Simulation summary

[MACE-MPA-0 (machine-learned potential)] Pb3S5Zn2 (I4/mmm): ΔHf = -0.45 eV per atom
[HSE06] CoZn (Pmmn) (remark: doubtful: it relaxed to a cell whose proportions differ from the given one's by over 8%): ΔHf = -0.09 eV per atom
[rMS-RPBEl] CGa2GeNb4 (P-3m1) (remark: doubtful: it includes the strain energy of another functional's geometry): ΔHf = -0.38 eV per atom
[optB86b-vdW] Ta3TiC2Si2 (P3m1) (remark: doubtful: it includes the strain energy of another functional's geometry): ΔHf = -0.65 eV per atom
[PET-OMAD-S (machine-learned potential)] Ag2HgSnSTe3 (Cc): ΔHf = -0.11 eV per atom
[HSE06] SnGe2 (P6222) (remark: doubtful: it includes the strain energy of another functional's geometry): ΔHf = 0.41 eV per atom
[PET-MAD-S 1.6 (machine-learned potential)] NaAgZn2F6 (P4/mmm): ΔHf = -2.37 eV per atom
[PBEsol] CdCu2HfSe4 (Ama2): ΔHf = -0.49 eV per atom